Calculated properties

ThPtAl4Ge2 (R-3m) was studied in r²SCAN, where its E_f equals -0.69 eV/atom.
Cs2Ga6Ge3Te14 (P-3m1) was studied in r2SCAN+rVV10 shifted to the HSE06 gap, where its zero-frequency electronic refractive index equals 2.89, its high-frequency dielectric constant equals 8.35, its 589 nm refractive index equals 3.40, its birefringence Δn at long wavelengths equals 0.121, its birefringence at 589 nm equals 0.160 and its photon energy at which the direct absorption coefficient reaches 1 μm⁻¹ equals 1.82 eV.
Ca2BiCrO6 (P21/m) was studied in r2SCAN+U, where its effective mass of electrons at an angle of 12° to the crystallographic c axis equals 0.62 m₀, its m_e* (12° from a*) equals 0.78 m₀ and its electron m* (∥ b) equals 0.97 m₀.
Within r2SCAN shifted to the HSE06 gap, Ho4O4(BO3)Cl (P21/c) is found to have a real part of the refractive index at 589 nm with the electric field 8° off the a axis of 1.86, a refractive index at 589 nm for light polarized along b of 1.91 and a refractive index at 589 nm for light polarized nearly perpendicular to the ab plane of 1.91.
LiBaInF6 (P-31c) was studied in r²SCAN, where its fluorine electric field gradient (V_zz) equals 6.51 ×10²¹ V/m² and its electric field gradient asymmetry η at the fluorine nucleus equals 0.20.
Within r²SCAN, Ni5Cu2Sb (I4/mmm) is found to have a L* of 83, a colour parameter a* of 0.00, a CIELAB b* (+ yellow, − blue) of 8 and a C*_ab of 8.
Within r²SCAN, MgPd3Au (C2/c) is found to have a L* of 81, a colour parameter a* of 0.00, a CIELAB b* (+ yellow, − blue) of 5 and a C*_ab of 5.
Ag3SiF8 (C222) was studied in r²SCAN, where its Curie–Weiss temperature equals 138 K.
Na3Co2MnO6 (C2/m) was studied in HSE06, where its calculated VBM–CBM gap equals 2.80 eV.
RbCeF4 (Pnma) was studied in r2SCAN+U, where its average volume per atom equals 16.5 Å3/atom.
Within r²SCAN, Ru4Al13 (C2/m) is found to have a 4d-projected local density of states at the Fermi level per eV per ruthenium atom of 0.36 and a 3p-projected local density of states at the Fermi level per eV per aluminum atom of 0.13.
Within r²SCAN, La2CuAu4Al3 (P-4m2) is found to have a width of the energy range where the principal components of Re ε differ in sign of 0.00 eV and a mean interband ε″ (800–2500 nm) of 39.
Within r²SCAN, MgCu2Ga (P63/mmc) is found to have a magnesium electric field gradient (V_zz) of -0.76 ×10²¹ V/m², an electric field gradient asymmetry η at the magnesium nucleus of 0.00, an abs(C_Q) for Mg of 3.64 MHz, a highest zero-field quadrupole resonance frequency of the Mg nuclei of 1.09 MHz, a copper electric field gradient (V_zz) of -1.12 ×10²¹ V/m² and an electric field gradient asymmetry η at the copper nucleus of 0.00.
Within r²SCAN, SrAgSn4 (P21/m) is found to have an imaginary part of the interband dielectric function at 0.5 eV of 138, an imaginary part of the interband dielectric function at 0.75 eV of 84, an imaginary part of the interband dielectric function at 1 eV of 59, an imaginary part of the interband dielectric function at 1.25 eV of 46, an imaginary part of the interband dielectric function at 1.5 eV of 35 and an imaginary part of the interband dielectric function at 2 eV of 20.
Within HSE06, Ba3Lu2O5Te (P4/mmm) is found to have a calculated VBM–CBM gap of 3.00 eV.
CeYPt2 (Amm2) was studied in r²SCAN, where its number of electrons in occupied 5d states per Pt atom equals 8.9 and its barycentre of the filled part of the Pt 5d band referenced to the Fermi energy equals -3.48 eV.
La3Ga4Cl (I4/mcm) was studied in r²SCAN, where its reflectance at a wavelength of 450 nm equals 51 %, its reflectance at a wavelength of 550 nm equals 51 %, its reflectance at a wavelength of 633 nm equals 51 % and its reflectance at a wavelength of 650 nm equals 51 %.
Within r²SCAN, Er3Ga5O12 (Ia-3d) is found to have an incompressibility of 183 GPa.
Within r²SCAN, ScTiGa2 (P4/mmm) is found to have a mean interband ε″ (800–2500 nm) of 24.
WPt2 (Immm) was studied in r²SCAN, where its E_f equals -0.35 eV/atom.
Au2InSnBi (C2/m) was studied in HSE06, where its calculated VBM–CBM gap equals 0.00 eV.
Within HSE06, LiNpTi2O8 (C2/m) is found to have a calculated VBM–CBM gap of 2.54 eV.
Ti3TaZn2 (Pmmm) was studied in r²SCAN, where its stiffness coefficient c44 equals 108 GPa, its stiffness coefficient c55 equals 68.9 GPa and its stiffness coefficient c66 equals 83.9 GPa.
Within r²SCAN, Ba2Mg4InSi3 (P-4m2) is found to have a Mg–Si nearest-neighbor distance of 2.67 Å, a Mg–In nearest-neighbor distance of 2.85 Å and a Ba–Si nearest-neighbor distance of 3.55 Å.
Zr2RhAu (Amm2) was studied in r²SCAN, where its average volume per atom equals 19.3 Å3/atom.
Within r²SCAN, HfTiSnC (P63mc) is found to have a mean Bader charge on hafnium atoms of 1.60 e, a mean Bader charge on titanium atoms of 1.51 e, a mean Bader charge on tin atoms of -0.92 e and a mean Bader charge on carbon atoms of -2.19 e.
SrPdAgSn2 (I-4m2) was studied in r²SCAN, where its reflectance at a wavelength of 450 nm equals 50 %, its reflectance at a wavelength of 550 nm equals 39 %, its reflectance at a wavelength of 633 nm equals 50 % and its reflectance at a wavelength of 650 nm equals 53 %.
TlAcSe2 (R-3m) was studied in r²SCAN, where its r2SCAN band gap without spin-orbit coupling equals 2.17 eV.
Ag2IBr (I-42d) was studied in HSE06, where its calculated smallest direct band-gap energy E_g,dir equals 2.43 eV, its calculated band gap in the presence of spin-orbit coupling equals 2.23 eV and its calculated minimum direct band gap with spin-orbit coupling equals 2.23 eV.
Within r2SCAN shifted to the HSE06 gap, KLi2Sc3S6 (C2/m) is found to have a refractive index (589 nm, 34° from c) of 2.35, a refractive index at 589 nm for light polarized along b of 2.56 and a real part of the refractive index at 589 nm with the electric field 51° off the a axis of 2.56.
CuZn (C2/m) was studied in r²SCAN, where its bare intraband plasma frequency ħω_p equals 9.14 eV, its minimum Drude plasma frequency over polarization directions equals 8.95 eV, its lowest plasmon frequency equals 12.65 eV, its plasmonic FOM (−Re ε/Im ε) at 633 nm equals 2.1, its solar energy absorption of an opaque layer equals 20 % and its visible transmittance T_vis at a film thickness of 10 nm equals 42 %.
Within r2SCAN+rVV10, Cs8OCl3F3 (R-3m) is found to have a mean Bader charge on cesium atoms of 0.83 e, a mean Bader charge on oxygen atoms of -1.44 e, a mean Bader charge on chlorine atoms of -0.85 e and a mean Bader charge on fluorine atoms of -0.89 e.